DFT results

We ran RPBE//r2SCAN+rVV10 on the ligand transfer F* + Al(CH3)2(OCH3) → OCH3* + AlF(CH3)2, which hands OCH3 to a top La atom (originally bonded to 9 F) on LaF3 (0001) (A = 1.33 nm² per surface cell) (remark: r2SCAN+rVV10 missed its lab check on barriers; a higher saddle may lie on the way; a lower path may exist; other bonds change too) and found that its activation barrier (from the adsorbed state) is 1.08 eV, its transition-state energy (relative to the separated reactants) is 0.19 eV, its reverse barrier (from the adsorbed products) is 0.84 eV and its overall barrier (largest rise from any state to a later one, desorption included) is 1.08 eV.
When the band of the C-H stretch of CH bonded to two C and O (one mode per cell) at the reacting site after the step O-HfCl3* + iPrOH → O-HfCl2(OiPr)* + HCl (earlier: HfCl4 binds at O-H and loses Cl as HCl) on low-cristobalite SiO2(101) (single-silanol coverage: 4.9 nm⁻²) (A_cell = 1.6 nm²) is calculated with DFT-PBEsol (remark: not checked against measurements; another conformer than in r2SCAN+rVV10; the product may have lower forms), the infrared intensity (per cell, field normal to the surface) is 15 km/mol.
We ran RPBE on rescaled r2SCAN geometries on a freestanding 1.07 nm thick membrane with (111) surface orientation, made of AlSc (Pm-3m, No. 221) (11-atomic-layer slab with two Al-terminated surfaces) (remark: this method missed its lab check on elements' work functions) and found that its work function is 4.42 eV.
When Pt segregant at the Ti-terminated Cu(111)/TiN(111) coincidence interface (0.66 nm² of interface per solute atom, surface cell ratio 4:3, relative rotation 30°, residual TiN strain -2.4% / -2.4%) is calculated with DFT-r2SCAN (remark: this method missed its lab check; an idealized interface, with no sites tried inside the TiN; the conductor would break within itself first), the Rice-Wang change in the work of separation per solute atom (negative if embrittling) (solute on the TiN fracture surface) is -0.01 eV and the change in the work of separation per area (solute on the TiN fracture surface) is 0.00 J/m².
We ran r2SCAN+rVV10 on a surface C atom (bonded to 3 C, and to Si of the adsorbate; 0.1 Å above the adsorbate-free surface's top heavy atom) beside reacted SiH4 (split into SiH3 (on C) and H (on C)) on (2×1)-reconstructed bare diamond(100) surface with unbuckled dimers (θ = 0.99 nm⁻²) (remark: other products may be lower) and found that its shortest bond length C-C is 1.54 Å, its longest bond length C-C is 1.63 Å and its bond length C-Si (to the adsorbate) is 1.91 Å.
We ran PBEsol on HSE06 geometries on Mn_Zr in baddeleyite (zirconium oxide) (charge +1, spin 2, about C1 symmetry, nucleus: Mn with 6 O at 1.83 to 2.05 Å, part of the defect and with the most spin) (remark: transition-metal guests' couplings missed their lab check; the orbital term is left out, and may be large) and found that its isotropic ⁵⁵Mn hyperfine coupling a is -90.7 MHz and its axial ⁵⁵Mn hyperfine coupling b (A∥ = a + 2b) is 5.82 MHz.
We ran DD-r2SCAN on the v_O-v_O associate in monoclinic hafnium dioxide (4-fold Hf-coordinated O site (mean distance 2.20 Å) and 3-fold Hf-coordinated O site (mean distance 2.08 Å), total magnetic moment 0 μB for q = +2 and 1 μB for q = +1, metastable configuration for q = +2) (remark: the pair isn't bound at some charges) and found that its mass-weighted displacement ΔQ between the charge states (+2/+1) is 3.00 amu^½ Å and its largest displacement of an atom between the charge states (+2/+1) is 0.12 Å.
When the reaction Si-H* + W(NtBu)2(NMe2)2 → Si-NMe2* + WH(NtBu)2(NMe2) (ligand's swap with surface hydrogen) on H/Si(100)-(2×1) with one H at each end of every dimer (lateral cell size 1.18 nm²) is calculated with HSE06-D3(BJ)//r2SCAN+rVV10 (remark: its k-points omit Γ, so the gap may be too wide), the theoretical gap of the thin slab with its surface states (before the step) is 2.12 eV, the highest occupied level of the slab (before the step, relative to vacuum) is -5.51 eV, the lowest unoccupied level of the slab (before the step, relative to vacuum) is -3.39 eV, the theoretical gap of the thin slab with its surface states (at the transition state) is 2.06 eV, the theoretical gap of the thin slab with its surface states (after the step, with any gaseous product gone) is 2.05 eV and the highest occupied level of the slab (after the step, with any gaseous product gone, relative to vacuum) is -5.17 eV.
When the SiHCl3* → SiHCl2* + Cl* reaction on Ni-precovered (22.9 Ni/nm²), Ni-terminated δ-Ni2Si(100) with axes b < a < c (lateral cell area: 1.05 nm²) is calculated with r2SCAN+rVV10//rev-vdW-DF2 (remark: the same calculation in rev-vdW-DF2 missed its lab check on clean surfaces' barriers; may include the slab's own magnetism; an adsorbed state may be short-lived; it may split as it lands; the saddle is mainly another motion than the bond's breaking), the activation barrier from the adsorbed reactant is 0.32 eV.
When Na migration by the vacancy mechanism in Au (Fm-3m) (on Au's site, paired with a vacancy of Au) is calculated with PBEsol on r2SCAN geometries (remark: the same calculation in r2SCAN missed its lab check on differences between solutes), the activation energy of diffusion with equilibrium vacancies is 1.27 eV and the activation energy of diffusion at a fixed vacancy concentration is 0.61 eV.
We ran rev-vdW-DF2 on the reaction CoCp(CO)2* → Co(CO)2* + (Cp)* on Co/Si-terminated CoSi(100) precovered with 14.1 Si per nm² (lateral cell area: 1.56 nm²) (remark: this method missed its lab check on clean surfaces' barriers; the surface itself rearranges; the barrier may be too high, as the path starts above the reactants' lowest state; DFT didn't follow the whole path) and found that its activation barrier from the adsorbed reactant is 0.53 eV.
We ran PBEsol ΔSCF on HSE06 geometries on a Si atom (bonded to 1 H at 1.47 Å, 2 O at 1.61 to 1.62 Å and 1 N at 1.72 Å; 1.9 Å from the defect's centre; 4.6 Å into the amorphous Si4O5N2 from the other interface) at an O vacancy (charge +1; spin moment 1 μB; 4.7 Å into the amorphous Si4O5N2 from the interface) in a stack of Si4O5N2-covered Si(001) (remark: atoms' shifts narrowly missed their lab check; one small model of the interface; the mean of any spin-split line; atoms move off their sites; a bond of the stack has broken; the frozen core made Si's shifts 12% too large in test molecules; includes this model's interface dipole) and found that its core-level Si 2p binding-energy shift (relative to the mean line inside the Si without the defect) is 3.09 eV.
When rocksalt MgO with 2 substitutional Y_Mg and 1 V_Mg per 16 f.u. (stress-free C2 cell, most stable ordering found, pseudocubic frame with a ≤ b ≤ c) is calculated with r2SCAN+rVV10 (remark: not checked against measurements; includes local shifts around the defects), the mean polar displacement of Mg along a is 0.000 Å, the mean polar displacement of Mg along b is 0.008 Å, the mean polar displacement of Mg along c is 0.008 Å and the ionic polarization from formal charges is 0.5 μC/cm².
When the reaction Zr* + 4 F* + 4 HNMe2(g) → Zr vacancy + Zr(NMe2)4(g) + 4 HF(g) at a top Zr atom (originally bonded to 6 F) on (-111) surface of β-ZrF4 (A = 1.80 nm² per surface cell) is calculated with HSE06-D3(BJ)//r2SCAN+rVV10 (remark: r2SCAN+rVV10 missed its lab check on which materials etch), the overall reaction energy per atom removed is 7.05 eV.
We ran DD-RSH-CAM on N on O's site in WO3 (P21/c) (on the 4e site with 2 W neighbours at a mean 1.97 Å) and found that its distance from the N atom to its nearest neighbour, W (charge -1) is 1.69 Å and its displacement of the N atom from the lattice site (charge -1) is 0.06 Å.
When the band of the bend of CH bonded to two C and Mo (mixed with the C-C stretch of CH bonded to two C and Mo; the highest in wavenumber of 6 such; one mode per cell) at the reacting site after the step aniline → NHPh* + H* (aniline dissociates at a bond to H) on bare Mo(110) (1.1 nm² cell) is calculated with rev-vdW-DF2 (remark: not checked against measurements; the product may have lower forms), the infrared intensity (per cell, field normal to the surface) is 0.0 km/mol.